Calculations on Li2Ba2PBi (space group P-6m2) with mBJ yield a calculated bandgap of 1.15 eV.
With GLLB-SC, we obtain for C2ClNO (space group P-1) (P = 1 GPa) a calculated bandgap of 5.69 eV.
With sX-LDA, we obtain for Cr2AlInSe6 (chromium aluminum indium selenide) (space group Cm) (ferromagnetic) a calculated bandgap of 0.22 eV.
Calculations on Ta3Sn (space group Pm-3n) (at 6 GPa) with DFT-PBEsol yield a calculated bandgap of 0.00 eV. When Ta3Sn (A15, Pm-3n) at ambient pressure is measured, the band gap is 0 eV (a metal, no gap).
Calculations on Mn2MoN (manganese molybdenum nitride) (space group R3m) (+1% (11-20) biaxial strain) with HISS yield a calculated bandgap of 0.00 eV.
Calculations on Nb6AlSb (niobium aluminum antimonide) (space group Pm-3) with DFT (r2SCAN) yield a calculated bandgap of 0.00 eV.
With hybrid DFT (HSE06), we obtain for TaPt3 intermetallic (space group Pmmn) (in the unit cell of TaAu3) a calculated bandgap of 0.00 eV.
Calculations on ScGa5B2N8 (space group P3m1) (in the unit cell of ScAl5B2N8) with hybrid DFT (HSE06) yield a calculated bandgap of 3.32 eV.
With DFT (r2SCAN), we obtain for Hf2MoCo6Al3 intermetallic (space group P4/mmm) (in the unit cell of Ti2MoCo6Al3) a calculated bandgap of 0.00 eV.
Calculations on FeB-type manganese monoboride (+0.75% (010) biaxial strain) with PBEsol+DMFT yield a calculated bandgap of 0.00 eV. Measurements on unstrained MnB (Pnma) find a band gap of 0 eV (a metal, no gap).
Calculations on Sn4SiGe3 (space group Pmm2) with hybrid DFT (HSE06) yield a calculated bandgap of 0.00 eV.
With DFT (r2SCAN), we obtain for La2Au4Zn2AlGa (space group C222) a calculated bandgap of 0.00 eV.
With HSE12s, we obtain for Ir2NiCu2Al5 intermetallic (space group Cm) (+1.5% (010) biaxial strain) a calculated bandgap of 0.00 eV.
Calculations on OsTlBr6 (osmium thallium bromide) (space group R-3m) (under uniaxial strain of +1.5% in the [11-20] direction) with hybrid DFT (HSE06) yield a calculated bandgap of 1.44 eV.
Calculations on LaSmRh4Si4 (lanthanum samarium rhodium silicide) (space group Cmmm) with PBEsol+DMFT (remark: 4f levels left out) yield a calculated bandgap of 0.00 eV.
With GW (G₀W₀@PBEsol), we obtain for La2Hf2O7 (space group C2/m) a calculated bandgap of 5.61 eV. Measurements on La2Hf2O7 (pyrochlore, Fd-3m) find an optical gap of 5.55 eV (film, indirect, annealed at 950 C, transmittance Tauc plot).